Relaxed structures from a DFT study of P on Al's site in GaAlSb2 (P-4m2)

They can include metastable forms and reference structures, such as a clean host or a free molecule. Learned potentials proposed many of the starting structures, and made any amorphous part.

A periodic cell (Al23Ga24PSb48), relaxed in r2SCAN+rVV10:
96
Lattice="8.6766 0 -12.2576 4.3383 13.0149 -6.1288 8.6766 4.3383 12.2576" pbc="T T T"
Al 10.847 10.846 -15.323
Sb 10.847 8.677 -13.783
Sb 10.853 13.014 -13.78
Sb 15.178 12.976 -13.734
Ga 8.686 4.357 -12.27
Ga 13.018 8.68 -12.259
Ga 8.68 13.013 -12.259
Ga 13.005 13.012 -12.235
Sb 8.653 2.178 -10.769
Sb 8.677 6.513 -10.735
Sb 13.012 6.511 -10.735
Sb 8.677 10.844 -10.736
Sb 13.01 10.838 -10.723
Sb 17.349 15.186 -10.725
Al 6.517 2.171 -9.187
P 10.845 2.173 -9.191
Al 10.844 6.51 -9.198
Al 10.842 10.844 -9.187
Al 15.179 10.85 -9.184
Sb 6.507 4.343 -7.655
Sb 6.51 8.678 -7.654
Sb 10.845 8.677 -7.651
Sb 6.51 13.013 -7.66
Sb 10.845 13.017 -7.652
Sb 10.841 4.376 -7.618
Sb 15.18 8.68 -7.646
Sb 15.178 13.019 -7.643
Ga 4.341 4.338 -6.127
Ga 8.663 4.337 -6.119
Ga 13.021 4.336 -6.119
Ga 4.343 8.678 -6.129
Ga 8.678 8.673 -6.128
Ga 13.011 8.67 -6.122
Ga 4.348 13.008 -6.135
Ga 8.674 13.006 -6.134
Ga 13.007 13.018 -6.12
Ga 17.353 13.016 -6.128
Sb 4.338 2.168 -4.607
Sb 8.672 2.173 -4.596
Sb 4.342 6.509 -4.607
Sb 8.676 6.511 -4.598
Sb 13.014 6.506 -4.593
Sb 4.341 10.848 -4.605
Sb 8.674 10.846 -4.603
Sb 13.008 10.844 -4.605
Sb 17.345 10.847 -4.607
Sb 13.006 15.186 -4.596
Sb 17.351 15.181 -4.6
Al 6.501 2.171 -3.059
Al 10.842 2.174 -3.054
Al 6.51 6.517 -3.063
Al 10.843 6.509 -3.058
Al 15.186 6.51 -3.058
Al 10.842 10.846 -3.061
Al 15.177 10.85 -3.066
Al 6.507 10.852 -3.065
Al 15.181 15.189 -3.06
Sb 2.173 4.346 -1.537
Sb 6.516 4.345 -1.53
Sb 10.845 4.343 -1.514
Sb 15.183 4.343 -1.517
Sb 6.51 8.686 -1.523
Sb 10.845 8.679 -1.518
Sb 15.183 8.681 -1.525
Sb 10.833 13.017 -1.522
Sb 15.179 13.018 -1.524
Ga 8.675 4.339 0.01
Ga 13.016 4.337 0.008
Ga 4.341 4.358 -0.018
Ga 8.674 8.678 0.007
Ga 13.017 8.675 0.004
Ga 8.678 13.013 0.019
Ga 13.008 13.015 -0.003
Ga 17.353 13.017 -0.005
Sb 4.365 2.18 1.48
Sb 8.674 6.51 1.531
Sb 13.021 6.507 1.529
Sb 8.676 10.841 1.538
Sb 13.008 10.847 1.524
Sb 13.01 15.181 1.523
Al 6.493 2.174 3.071
Al 6.503 6.514 3.067
Al 10.847 6.51 3.067
Al 10.846 10.846 3.075
Al 15.181 10.85 3.06
Al 10.844 15.19 3.069
Al 15.183 15.181 3.058
Sb 6.504 4.343 4.607
Sb 10.845 4.344 4.61
Sb 10.848 8.676 4.611
Sb 10.847 13.021 4.608
Ga 8.674 4.336 6.131
Ga 8.676 8.675 6.131
Sb 8.674 6.506 7.653
Al 10.845 6.508 9.189
Al 10.844 10.854 9.181

A periodic cell (Al23Ga24PSb48, charge -1, atomic moments summing to 0.4 μB), relaxed in r2SCAN+rVV10 with forces of up to 0.10 eV/Å left:
96
Lattice="8.6766 0 -12.2576 4.3383 13.0149 -6.1288 8.6766 4.3383 12.2576" pbc="T T T"
Al 10.852 10.854 -15.317
Sb 15.153 13.163 -13.878
Sb 10.844 8.68 -13.78
Sb 10.847 13.041 -13.805
Ga 13.028 8.689 -12.274
Ga 8.696 13.015 -12.266
Ga 13.019 12.986 -12.287
Ga 8.634 0.128 -12.159
Ga 8.639 4.203 -12.161
Ga 8.678 8.667 -12.244
Sb 8.668 6.474 -10.755
Sb 17.358 15.183 -10.754
Sb 13.047 6.53 -10.741
Sb 8.675 10.847 -10.729
Sb 13.005 10.836 -10.72
Sb 8.978 2.167 -10.52
Al 6.618 2.153 -9.305
Al 10.856 6.486 -9.251
Al 6.512 6.499 -9.191
Al 10.839 10.819 -9.175
Al 15.167 10.85 -9.173
Sb 6.497 4.295 -7.699
Sb 10.93 4.297 -7.694
Sb 6.489 8.673 -7.654
Sb 6.413 12.998 -7.664
Sb 10.841 8.627 -7.646
Sb 15.174 8.681 -7.635
Sb 10.81 13.004 -7.629
Sb 15.153 13.031 -7.646
Ga 8.671 4.229 -6.184
Ga 8.579 12.931 -6.165
Ga 4.355 4.335 -6.134
Ga 13.036 4.41 -6.072
Ga 8.66 8.647 -6.137
Ga 4.33 8.695 -6.107
Ga 13.005 8.683 -6.109
Ga 17.332 13.023 -6.133
Ga 12.989 13.053 -6.102
Sb 8.7 6.446 -4.661
Sb 8.663 2.117 -4.594
Sb 4.337 2.166 -4.605
Sb 4.343 6.507 -4.604
Sb 8.664 10.807 -4.594
Sb 4.336 10.881 -4.61
Sb 13.013 10.863 -4.603
Sb 17.345 10.853 -4.61
Sb 17.354 15.188 -4.604
Sb 13.018 6.555 -4.54
Sb 12.976 15.19 -4.537
Al 6.495 2.155 -3.058
Al 10.853 2.173 -3.08
Al 6.535 6.508 -3.089
Al 15.183 10.846 -3.052
Al 19.515 10.849 -3.069
Al 6.497 10.903 -3.053
Al 10.843 10.854 -3.063
Al 15.185 15.187 -3.061
Al 2.181 2.172 -3.044
Al 10.822 6.51 -3.046
Al 15.191 6.52 -3.022
Sb 6.508 4.339 -1.533
Sb 10.819 4.329 -1.517
Sb 15.187 4.341 -1.5
Sb 2.095 4.353 -1.522
Sb 6.522 8.696 -1.546
Sb 10.823 8.687 -1.515
Sb 15.195 8.689 -1.498
Sb 10.804 13.009 -1.509
Sb 15.181 13.019 -1.513
Ga 4.295 4.431 -0.075
Ga 8.662 4.315 0.028
Ga 13 4.344 -0.005
Ga 8.663 8.687 0.019
Ga 13.007 8.665 -0.004
Ga 8.592 12.979 -0.016
Ga 12.99 13.005 -0.013
Sb 4.375 2.198 1.369
Sb 8.689 6.506 1.526
Sb 13.033 6.504 1.528
Sb 13.01 10.839 1.524
Sb 12.999 15.178 1.511
Sb 8.667 10.844 1.558
Al 6.401 2.204 3.123
Al 6.531 6.517 3.077
Al 10.864 6.507 3.07
Al 10.847 10.848 3.08
Al 10.837 15.198 3.069
Al 15.163 15.176 3.051
P 3.656 2.31 3.755
Sb 10.854 4.339 4.616
Sb 6.524 4.377 4.644
Sb 10.847 8.675 4.619
Sb 10.839 13.025 4.615
Ga 8.693 4.359 6.147
Ga 8.674 8.671 6.144
Sb 8.682 6.516 7.687

A periodic cell (Al23Ga24PSb48, charge +1, atomic moments summing to 0.5 μB), relaxed in r2SCAN+rVV10:
96
Lattice="8.6766 0 -12.2576 4.3383 13.0149 -6.1288 8.6766 4.3383 12.2576" pbc="T T T"
Sb 10.846 8.675 -13.783
Sb 10.829 13.007 -13.781
Sb 15.175 13.007 -13.768
Ga 8.7 4.367 -12.264
Ga 13.018 8.689 -12.271
Ga 12.978 13.042 -12.25
Sb 8.682 2.171 -10.745
Sb 8.668 6.521 -10.74
Sb 13.026 6.522 -10.742
Sb 8.677 10.844 -10.736
Sb 13.014 10.855 -10.744
Sb 17.357 15.188 -10.711
Al 6.516 2.17 -9.162
P 10.844 2.171 -9.192
Al 10.847 6.509 -9.229
Al 10.841 10.839 -9.195
Al 15.18 10.852 -9.198
Sb 6.491 4.349 -7.655
Sb 6.505 8.675 -7.653
Sb 10.846 8.66 -7.654
Sb 15.184 8.683 -7.655
Sb 6.504 13.011 -7.675
Sb 10.838 4.346 -7.645
Sb 10.837 13.009 -7.643
Sb 15.179 13.012 -7.648
Ga 8.641 4.317 -6.129
Ga 13.038 4.313 -6.13
Ga 8.674 8.666 -6.135
Ga 13.017 8.667 -6.134
Ga 4.362 12.989 -6.134
Ga 8.649 12.986 -6.14
Ga 13.01 13.009 -6.123
Ga 17.348 13.012 -6.125
Sb 4.333 2.167 -4.61
Sb 8.662 2.175 -4.585
Sb 4.34 6.506 -4.611
Sb 8.68 6.496 -4.612
Sb 13.012 6.494 -4.616
Sb 4.323 10.836 -4.608
Sb 8.682 10.836 -4.608
Sb 13.017 10.834 -4.608
Sb 17.35 10.841 -4.61
Sb 12.989 15.179 -4.604
Sb 17.339 15.182 -4.606
Al 6.487 2.168 -3.052
Al 10.84 2.169 -3.052
Al 6.504 6.511 -3.069
Al 10.847 6.5 -3.068
Al 15.183 6.499 -3.066
Al 6.502 10.846 -3.097
Al 10.851 10.835 -3.066
Al 15.188 10.84 -3.062
Al 15.167 15.18 -3.064
Al 19.507 15.179 -3.066
Sb 2.168 4.346 -1.546
Sb 6.502 4.341 -1.517
Sb 10.843 4.34 -1.517
Sb 15.189 4.343 -1.508
Sb 6.514 8.691 -1.53
Sb 10.85 8.669 -1.524
Sb 15.192 8.666 -1.519
Sb 10.849 13.005 -1.525
Sb 15.18 13.011 -1.525
Ga 8.672 4.335 0.007
Ga 13.015 4.337 0.008
Ga 4.315 4.371 -0.013
Ga 8.681 8.677 -0.005
Ga 13.022 8.67 0
Ga 8.697 13.04 0.005
Ga 13.019 13.012 0.003
Ga 17.353 13.025 -0.011
Sb 4.333 2.171 1.502
Sb 8.687 6.509 1.52
Sb 13.037 6.506 1.528
Sb 13.008 10.84 1.517
Sb 8.668 10.853 1.51
Sb 13.013 15.183 1.518
Al 6.494 2.17 3.091
Al 6.518 6.518 3.06
Al 10.858 6.51 3.065
Al 10.839 10.855 3.057
Al 15.175 10.852 3.058
Al 10.86 15.187 3.079
Al 15.183 15.172 3.054
Sb 6.516 4.349 4.601
Sb 10.842 4.337 4.598
Sb 10.844 8.683 4.595
Sb 10.838 13.015 4.609
Ga 8.684 4.338 6.13
Ga 12.999 4.335 6.132
Ga 8.68 8.675 6.122
Ga 13.001 8.677 6.13
Ga 13.011 13.006 6.121
Sb 8.669 6.509 7.647
Al 10.839 6.509 9.181
Al 10.845 10.857 9.178

A periodic cell (Al11Ga12PSb24, charge +2), relaxed in HSE06:
48
Lattice="-4.3383 -8.6766 -6.1288 4.3383 -8.6766 6.1288 -8.6766 4.3383 6.1288" pbc="T T T"
Al -6.509 -6.49 -2.987
Sb -2.183 -8.632 -1.554
Sb -2.182 -4.389 -1.568
Sb -2.159 -13.001 -1.508
Sb -6.535 -8.695 -1.542
Sb -6.545 -4.299 -1.508
Ga -4.337 -13.002 -0.001
Ga -4.395 -8.625 -0.003
Ga -12.969 -4.373 0
Ga -8.739 -4.377 0.013
Ga -4.387 -4.387 0
Sb 0.024 -15.171 1.547
Sb -4.304 -10.821 1.49
Sb -0.015 -10.808 1.515
Sb -8.682 -6.527 1.528
Sb -8.707 -2.168 1.542
Sb -4.358 -2.185 1.486
Sb -0.049 -2.214 1.49
Sb -4.347 -6.507 1.554
Sb -0.014 -6.517 1.58
Al -6.486 -10.827 3.028
Al -10.87 -6.52 3.012
Al -2.172 -10.827 3.069
Al -6.524 -6.499 3.07
Al -2.194 -6.519 3.108
P -10.848 -2.172 3.053
Al -6.504 -2.188 3.102
Al -2.205 -2.189 3.057
Sb -6.504 -13 4.558
Sb -6.503 -8.677 4.573
Sb -2.179 -8.696 4.636
Sb 2.179 -8.688 4.627
Sb -6.489 -4.35 4.607
Sb -2.163 -4.337 4.601
Sb -6.481 -0.001 4.583
Ga 0 -8.668 6.142
Ga -8.632 -8.625 6.127
Ga -4.383 -8.631 6.14
Ga -8.639 -4.281 6.125
Ga -4.321 -4.324 6.136
Ga -8.636 -0.076 6.117
Ga -4.344 -0.02 6.145
Sb 0.056 -6.494 7.644
Sb -4.296 -6.486 7.658
Sb -4.337 -2.175 7.667
Al -6.486 -6.49 9.139
Al -2.122 -6.51 9.187
Al -6.489 -2.17 9.215

A periodic cell (Al11Ga12PSb24, charge +1, net moment 1 μB), relaxed in HSE06:
48
Lattice="-4.3383 -8.6766 -6.1288 4.3383 -8.6766 6.1288 -8.6766 4.3383 6.1288" pbc="T T T"
P -2.165 -6.507 -3.055
Al -6.491 -6.498 -3.022
Sb -2.159 -13.015 -1.514
Sb -6.524 -8.685 -1.537
Sb -2.181 -8.691 -1.539
Sb -6.528 -4.315 -1.522
Sb -2.183 -4.322 -1.535
Ga -4.337 -13.009 0
Ga -4.371 -8.653 0
Ga -8.714 -4.367 0.003
Ga -4.371 -4.357 0.004
Sb 0.022 -15.183 1.527
Sb -4.325 -10.835 1.51
Sb -0.009 -10.831 1.532
Sb -8.681 -6.521 1.529
Sb -4.34 -6.507 1.537
Sb -0.003 -6.51 1.544
Sb -8.688 -2.173 1.517
Sb -4.362 -2.173 1.511
Sb -0.026 -2.185 1.521
Al -6.498 -10.836 3.049
Al -10.858 -6.522 3.037
Al -2.176 -10.831 3.07
Al -6.515 -6.5 3.064
Al -2.175 -6.507 3.079
Al -6.518 -2.175 3.094
Al -2.195 -2.177 3.063
Sb -6.507 -13.013 4.57
Sb -6.505 -8.673 4.58
Sb -2.177 -8.678 4.612
Sb 2.178 -8.678 4.614
Sb -6.501 -4.346 4.602
Sb -2.165 -4.337 4.597
Sb -6.499 0.006 4.593
Ga -0.001 -8.673 6.133
Ga -8.646 -8.647 6.132
Ga -4.364 -8.648 6.129
Ga -8.661 -4.316 6.129
Ga -4.329 -4.333 6.131
Ga -8.66 -0.026 6.127
Ga -4.343 -0.013 6.138
Ga -8.646 4.31 6.125
Sb 0.041 -6.503 7.648
Sb -4.317 -6.498 7.657
Sb -4.337 -2.174 7.661
Al -6.497 -6.492 9.168
Al -2.139 -6.511 9.182
Al -6.496 -2.168 9.207

A periodic cell (Al11Ga12PSb24), relaxed in HSE06:
48
Lattice="-4.3383 -8.6766 -6.1288 4.3383 -8.6766 6.1288 -8.6766 4.3383 6.1288" pbc="T T T"
Al -6.472 -6.501 -3.074
P -2.163 -6.501 -3.048
Sb -2.178 -13.032 -1.536
Sb -6.525 -8.668 -1.544
Sb -2.197 -8.735 -1.54
Sb -6.517 -4.33 -1.547
Sb -2.2 -4.259 -1.508
Ga -0.004 -13.013 0
Ga -4.363 -8.678 -0.005
Ga -0.026 -8.687 -0.009
Ga -8.697 -4.365 -0.021
Ga -4.368 -4.315 0.006
Ga -0.026 -4.305 0.011
Sb 0.037 -15.199 1.504
Sb -0.02 -10.855 1.535
Sb -4.356 -10.848 1.519
Sb -8.686 -6.518 1.52
Sb -4.342 -6.5 1.507
Sb -0.007 -6.5 1.5
Sb -8.684 -2.186 1.481
Sb -4.38 -2.154 1.539
Sb -0.012 -2.151 1.551
Al -6.511 -6.504 3.048
Al -2.17 -6.497 3.044
Al -6.52 -10.847 3.062
Al -2.192 -10.834 3.063
Al 2.152 -10.832 3.054
Al -10.85 -6.524 3.053
Al 2.161 -6.508 3.056
Al -6.552 -2.16 3.084
Al -2.195 -2.162 3.066
Sb -6.523 -13.031 4.572
Sb -6.524 -8.67 4.58
Sb -2.189 -8.66 4.583
Sb 2.163 -8.668 4.588
Sb -6.53 -4.346 4.59
Sb -2.182 -4.336 4.585
Sb -6.536 0.015 4.603
Ga -4.361 -8.668 6.112
Ga -0.014 -8.679 6.116
Ga -4.352 -4.346 6.119
Ga -0.013 -4.34 6.12
Ga -4.353 -0.008 6.121
Sb -4.35 -6.513 7.648
Sb 0.018 -6.513 7.643
Sb -4.345 -2.178 7.646
Al -2.164 -6.517 9.169
Ga -4.339 -4.359 12.239

A periodic cell (Al11Ga12PSb24, charge -1, net moment 1 μB), relaxed in HSE06 with forces of up to 0.16 eV/Å left:
48
Lattice="-4.3383 -8.6766 -6.1288 4.3383 -8.6766 6.1288 -8.6766 4.3383 6.1288" pbc="T T T"
Al -6.41 -6.538 -3.161
Al -2.192 -10.8 -3.004
Sb -2.219 -8.532 -1.631
Sb -2.09 -4.359 -1.573
Sb -2.174 -13.017 -1.53
Sb -6.527 -8.667 -1.539
Sb -6.553 -4.401 -1.546
Ga -4.341 -8.758 -0.029
Ga -0.116 -8.733 -0.027
Ga -8.679 -8.644 -0.002
Ga -8.768 -4.397 -0.039
Ga -4.356 -4.444 -0.031
Ga 0.017 -4.25 0.042
Ga -0.065 -17.233 0.112
Ga -0.063 -13.158 0.104
Sb -8.652 -2.104 1.369
Sb -4.361 -10.907 1.541
Sb -0.031 -10.893 1.515
Sb -4.363 -6.586 1.52
Sb -0.008 -6.515 1.467
Sb -4.361 -2.25 1.523
Sb -8.715 -6.502 1.555
Sb -0.004 -2.105 1.573
Sb 0.287 -15.192 1.744
Al -2.164 -6.513 3.03
Al -2.183 -10.89 3.075
Al -6.531 -10.847 3.076
Al -6.529 -6.484 3.063
Al 2.127 -6.519 3.064
Al -2.193 -2.17 3.07
Al -6.617 -2.135 3.092
P -9.357 -1.989 3.763
Sb -6.617 -13.02 4.602
Sb -6.609 -8.658 4.589
Sb -2.171 -8.688 4.57
Sb 2.157 -8.708 4.604
Sb -2.195 -4.354 4.587
Sb -6.57 -4.328 4.607
Sb -6.508 0.044 4.604
Ga -4.392 -8.569 6.027
Ga -0.018 -8.741 6.138
Ga -0.015 -4.383 6.116
Ga -4.373 -4.307 6.109
Sb -4.335 -6.48 7.634
Sb 0.014 -6.55 7.645
Sb -4.364 -2.148 7.652
Al -6.516 -6.512 9.144
Al -2.159 -6.491 9.182

A periodic cell (Al11Ga12PSb24, charge -2), relaxed in HSE06:
48
Lattice="-4.3383 -8.6766 -6.1288 4.3383 -8.6766 6.1288 -8.6766 4.3383 6.1288" pbc="T T T"
Ga -4.406 -8.564 -5.984
Sb -4.031 -6.502 -4.374
Al -6.39 -6.567 -3.137
Al -2.219 -10.755 -2.911
Sb -2.313 -8.424 -1.696
Sb -2.073 -4.343 -1.608
Sb -2.183 -13.024 -1.527
Sb -6.507 -8.69 -1.497
Sb -6.544 -4.425 -1.534
Ga -0.2 -8.687 -0.11
Ga -4.288 -8.909 -0.03
Ga -8.654 -8.597 0.031
Ga -4.326 -4.508 -0.035
Ga -8.78 -4.413 -0.041
Ga -0.068 -13.145 0.108
Sb -8.621 -2.103 1.31
Sb -0.015 -6.498 1.442
Sb -0.04 -10.848 1.478
Sb -4.37 -6.669 1.5
Sb -4.372 -2.298 1.524
Sb -4.397 -10.985 1.612
Sb -8.74 -6.481 1.611
Sb -0.004 -2.107 1.609
Al -2.172 -6.51 3.003
Al -6.569 -10.868 3.115
Al -2.172 -10.92 3.073
Al -6.517 -6.462 3.059
Al 2.11 -6.511 3.058
Al -2.21 -2.173 3.082
Al -6.628 -2.083 3.1
P -9.184 -1.788 3.68
Sb -2.154 -8.689 4.534
Sb -6.643 -13.052 4.614
Sb 2.16 -8.695 4.609
Sb -6.61 -8.643 4.585
Sb -2.201 -4.368 4.594
Sb -6.586 -4.298 4.602
Sb -6.465 0.067 4.632
Ga -4.368 -8.574 5.995
Ga -0.021 -8.785 6.138
Ga -0.018 -4.426 6.135
Ga -4.39 -4.306 6.11
Ga -8.651 0.118 6.157
Sb -4.343 -6.491 7.625
Sb 0.025 -6.598 7.657
Sb -4.371 -2.139 7.653
Al -6.531 -6.491 9.139
Al -2.164 -6.502 9.177

A periodic cell (Al11Ga12PSb24, charge -4), relaxed in HSE06 with forces of up to 0.17 eV/Å left:
48
Lattice="-4.3383 -8.6766 -6.1288 4.3383 -8.6766 6.1288 -8.6766 4.3383 6.1288" pbc="T T T"
P -2.302 -8.378 -3.161
Al -6.372 -6.422 -3.172
Sb -2.194 -4.753 -1.86
Sb -2.157 -12.848 -1.686
Sb -6.406 -8.619 -1.619
Sb -6.495 -4.292 -1.539
Sb -2.172 -9.323 -0.881
Ga -4.275 -12.907 -0.06
Ga -8.599 -8.673 -0.111
Ga -4.191 -4.253 -0.148
Ga -0.104 -13.009 0.017
Ga -0.052 -17.212 0.126
Ga -8.644 -4.221 0.074
Ga -4.414 -8.57 0.193
Ga 0.065 -8.562 0.191
Sb -0.122 -2.231 1.339
Sb -8.635 -6.529 1.429
Sb 0.065 -6.311 1.515
Sb -4.367 -2.123 1.477
Sb -4.392 -10.83 1.63
Sb 0.094 -10.814 1.577
Sb -4.396 -6.312 1.579
Sb 0.287 -15.068 1.662
Sb -9.017 -2.16 1.717
Al -10.929 -6.335 2.769
Al -6.637 -2.147 2.917
Al -2.137 -6.411 3.006
Al -2.167 -2.14 3.003
Al -2.116 -10.794 3.053
Al -6.564 -6.485 3.116
Al 2.213 -11.007 3.176
Al -6.554 -10.853 3.165
Sb 2.221 -8.684 4.548
Sb -2.133 -8.578 4.525
Sb -6.488 -0.003 4.506
Sb -6.569 -4.259 4.595
Sb -2.184 -4.28 4.598
Sb -6.531 -13.025 4.68
Sb -6.507 -8.65 4.654
Ga -8.816 0.014 5.871
Ga 0.038 -8.61 6.073
Ga -4.383 -4.335 6.13
Ga -4.238 -8.787 6.188
Sb -4.34 -6.518 7.643
Sb 0.054 -6.423 7.61
Sb -4.328 -2.142 7.633
Al -2.141 -6.45 9.161
Al -6.485 -2.113 9.222

A periodic cell (Al11Ga12PSb24, charge -3, net moment 1 μB), relaxed in HSE06:
48
Lattice="-4.3383 -8.6766 -6.1288 4.3383 -8.6766 6.1288 -8.6766 4.3383 6.1288" pbc="T T T"
Ga -4.385 -8.617 -6.039
Al -6.416 -6.45 -3.101
Sb -2.217 -4.715 -1.848
Sb -2.115 -12.914 -1.612
Sb -6.48 -8.646 -1.576
Sb -6.501 -4.294 -1.52
Sb -2.194 -9.077 -1.068
Ga -4.204 -4.259 -0.132
Ga 0.012 -13.022 0.037
Ga -4.272 -12.945 -0.045
Ga -8.661 -8.635 -0.044
Ga 0.081 -8.575 0.127
Ga -8.645 -4.183 0.093
Ga -4.461 -8.621 0.167
Sb -0.124 -2.268 1.377
Sb 0.074 -10.815 1.546
Sb -8.669 -6.473 1.49
Sb -4.382 -6.362 1.547
Sb 0.054 -6.353 1.511
Sb -4.367 -2.135 1.487
Sb -4.376 -10.848 1.615
Sb 0.225 -15.189 1.686
Sb -8.952 -2.07 1.677
P -11.001 -3.982 2.733
Al -10.967 -6.375 2.864
Al -6.613 -2.118 2.931
Al -2.141 -6.428 3.004
Al -2.187 -2.155 3.018
Al -2.117 -10.812 3.056
Al -6.548 -6.479 3.106
Al 2.182 -6.473 3.1
Al 2.206 -10.988 3.151
Al -6.541 -10.845 3.158
Sb -2.103 -8.591 4.516
Sb -6.509 0.013 4.532
Sb 2.204 -8.702 4.554
Sb -6.451 -8.641 4.646
Sb -6.528 -4.251 4.575
Sb -2.17 -4.296 4.601
Sb -6.509 -13.01 4.682
Ga -8.829 -0.01 5.888
Ga 0.041 -8.627 6.093
Ga -4.361 -4.308 6.138
Ga -4.192 -8.716 6.168
Sb -4.329 -6.486 7.649
Sb 0.052 -6.446 7.63
Sb -4.332 -2.125 7.655
Al -2.141 -6.444 9.181

A periodic cell (Al11Ga12PSb24, charge -2, net moment 2 μB), relaxed in HSE06:
48
Lattice="-4.3383 -8.6766 -6.1288 4.3383 -8.6766 6.1288 -8.6766 4.3383 6.1288" pbc="T T T"
Ga -4.417 -8.572 -6.016
Sb -4.029 -6.534 -4.388
Al -6.381 -6.526 -3.158
Al -2.201 -10.795 -3.019
Sb -2.165 -8.516 -1.662
Sb -2.212 -4.482 -1.61
Sb -6.519 -4.396 -1.553
Sb -2.168 -13.005 -1.524
Sb -6.508 -8.643 -1.517
Ga -8.758 -4.451 -0.133
Ga -0.088 -8.75 -0.022
Ga -4.294 -8.681 -0.032
Ga -8.679 -8.647 0.011
Ga -4.345 -4.272 0.026
Ga -0.095 -4.262 -0.028
Ga -0.061 -13.152 0.126
Sb -8.478 -2.174 1.177
Sb -0.002 -6.506 1.449
Sb -0.021 -10.891 1.548
Sb -4.361 -10.848 1.543
Sb -4.356 -6.498 1.507
Sb -8.711 -6.495 1.552
Sb -0.032 -2.135 1.561
Sb -4.442 -2.157 1.657
Al -2.156 -6.489 3.014
Al -6.536 -10.857 3.077
Al -2.19 -10.873 3.088
Al 2.136 -10.904 3.124
Al -6.516 -6.493 3.053
Al 2.117 -6.516 3.071
Al -2.202 -2.144 3.093
Al -6.718 -2.157 3.204
P -9.237 -2.141 3.535
Sb -6.645 -13.047 4.575
Sb -6.633 -8.662 4.573
Sb -2.171 -8.651 4.564
Sb 2.135 -8.698 4.618
Sb -6.522 -4.379 4.647
Sb -2.184 -4.342 4.601
Sb -6.532 0.057 4.647
Ga -4.412 -8.575 6.001
Ga -0.007 -4.338 6.131
Ga -0.036 -8.715 6.175
Ga -4.348 -4.365 6.154
Sb -4.372 -6.533 7.682
Sb 0.026 -6.509 7.659
Sb -4.367 -2.168 7.655
Al -2.167 -6.523 9.175

A periodic cell (Al11Ga12PSb24, charge +2), relaxed in DD-RSH-CAM:
48
Lattice="-4.3383 -8.6766 -6.1288 4.3383 -8.6766 6.1288 -8.6766 4.3383 6.1288" pbc="T T T"
Al -6.509 -6.49 -2.987
Sb -6.535 -8.695 -1.551
Sb -2.183 -8.632 -1.563
Sb -2.182 -4.389 -1.577
Sb -2.158 -13.001 -1.516
Sb -6.545 -4.299 -1.517
Ga -4.337 -13.002 -0.002
Ga -4.395 -8.625 -0.003
Ga -12.969 -4.373 0
Ga -8.739 -4.378 0.013
Ga -4.386 -4.387 0
Sb -4.304 -10.822 1.499
Sb -0.015 -10.807 1.524
Sb -8.682 -6.527 1.537
Sb -4.359 -2.185 1.495
Sb -0.049 -2.213 1.499
Sb 0.023 -15.171 1.556
Sb -4.347 -6.507 1.563
Sb -0.014 -6.517 1.589
Sb -8.708 -2.168 1.551
Al -6.486 -10.827 3.028
Al -10.87 -6.52 3.012
Al -2.172 -10.827 3.069
Al -6.524 -6.499 3.07
Al -2.194 -6.519 3.108
P -10.848 -2.172 3.054
Al -6.504 -2.188 3.102
Al -2.205 -2.189 3.057
Sb -6.504 -13 4.549
Sb -6.503 -8.677 4.564
Sb -2.178 -8.696 4.627
Sb 2.179 -8.688 4.618
Sb -6.489 -4.35 4.598
Sb -2.163 -4.337 4.593
Sb -6.481 -0.001 4.574
Ga 0.001 -8.668 6.142
Ga -8.632 -8.625 6.127
Ga -4.383 -8.631 6.14
Ga -8.638 -4.281 6.125
Ga -4.321 -4.324 6.136
Ga -8.635 -0.076 6.117
Ga -4.343 -0.021 6.144
Sb -4.296 -6.486 7.667
Sb 0.056 -6.494 7.653
Sb -4.337 -2.175 7.675
Al -6.486 -6.49 9.139
Al -2.122 -6.51 9.187
Al -6.489 -2.17 9.215

A periodic cell (Al11Ga12PSb24, charge +1, net moment 1 μB), relaxed in DD-RSH-CAM:
48
Lattice="-4.3383 -8.6766 -6.1288 4.3383 -8.6766 6.1288 -8.6766 4.3383 6.1288" pbc="T T T"
P -2.166 -6.507 -3.055
Al -6.492 -6.498 -3.022
Sb -2.159 -13.015 -1.522
Sb -6.524 -8.685 -1.546
Sb -2.181 -8.691 -1.548
Sb -6.528 -4.314 -1.531
Sb -2.183 -4.322 -1.543
Ga -4.337 -13.009 0
Ga -4.371 -8.653 0
Ga -8.714 -4.367 0.003
Ga -4.371 -4.357 0.004
Sb 0.022 -15.183 1.536
Sb -4.325 -10.835 1.519
Sb -0.01 -10.831 1.541
Sb -8.681 -6.521 1.538
Sb -4.341 -6.507 1.545
Sb -8.688 -2.173 1.526
Sb -4.362 -2.174 1.52
Sb -0.027 -2.185 1.53
Sb -0.003 -6.51 1.552
Al -6.499 -10.836 3.049
Al -10.858 -6.522 3.037
Al -2.176 -10.831 3.07
Al -6.515 -6.5 3.064
Al -2.176 -6.507 3.079
Al -6.519 -2.175 3.094
Al -2.195 -2.177 3.063
Sb -6.506 -13.012 4.561
Sb -6.505 -8.673 4.571
Sb -2.177 -8.678 4.604
Sb 2.178 -8.678 4.606
Sb -6.501 -4.346 4.594
Sb -2.165 -4.337 4.588
Sb -6.499 0.006 4.584
Ga 0 -8.674 6.133
Ga -8.646 -8.647 6.132
Ga -4.364 -8.648 6.129
Ga -8.661 -4.316 6.129
Ga -4.329 -4.333 6.132
Ga -8.66 -0.026 6.127
Ga -4.343 -0.013 6.138
Ga -8.646 4.31 6.125
Sb -4.317 -6.498 7.666
Sb 0.04 -6.503 7.657
Sb -4.337 -2.174 7.669
Al -6.497 -6.492 9.168
Al -2.139 -6.511 9.182
Al -6.496 -2.168 9.207
